Calculated properties

At the r2SCAN, harmonic level, Sn3In3Ca2 in R-3m, rhombohedral shows a lowest optical phonon frequency ω_opt(Γ) in r2SCAN (< 0 if imaginary) of 17 cm^-1, an ω_max(Γ) (r2SCAN, no LO-TO splitting) of 189 cm^-1, a softest cell-doubling zone-boundary phonon in r2SCAN (imaginary frequencies given as negative) of 38 cm^-1, a r2SCAN imaginary soft-mode frequency (most negative value, 0 if none) of 0 cm^-1, a highest r2SCAN phonon frequency of 189 cm^-1 and a mean vibrational frequency from the r²SCAN functional of 95 cm^-1.

At the r2SCAN, harmonic level, BaCuScTe3 in Cmcm shows a lowest optical phonon frequency ω_opt(Γ) in r2SCAN (< 0 if imaginary) of 44 cm^-1, an ω_max(Γ) (r2SCAN, no LO-TO splitting) of 212 cm^-1, a softest cell-doubling zone-boundary phonon in r2SCAN (imaginary frequencies given as negative) of 21 cm^-1, a r2SCAN imaginary soft-mode frequency (most negative value, 0 if none) of 0 cm^-1, a highest r2SCAN phonon frequency of 225 cm^-1 and a mean vibrational frequency from the r²SCAN functional of 108 cm^-1.

At the r2SCAN, harmonic level, ordered Hg0.5Zn0.5Se0.5S0.5 in R3m, rhombohedral (element: Hg) shows a lowest optical phonon frequency ω_opt(Γ) in r2SCAN (< 0 if imaginary) of 31 cm^-1, an ω_max(Γ) (r2SCAN, no LO-TO splitting) of 271 cm^-1, a softest cell-doubling zone-boundary phonon in r2SCAN (imaginary frequencies given as negative) of -3 cm^-1 and a highest r2SCAN phonon frequency of 291 cm^-1.

At the r2SCAN, harmonic level, NiCaSi3 in I4mm, tetragonal shows a lowest optical phonon frequency ω_opt(Γ) in r2SCAN (< 0 if imaginary) of 154 cm^-1, an ω_max(Γ) (r2SCAN, no LO-TO splitting) of 380 cm^-1, a softest cell-doubling zone-boundary phonon in r2SCAN (imaginary frequencies given as negative) of 114 cm^-1, a r2SCAN imaginary soft-mode frequency (most negative value, 0 if none) of 0 cm^-1, a highest r2SCAN phonon frequency of 383 cm^-1 and a mean vibrational frequency from the r²SCAN functional of 241 cm^-1.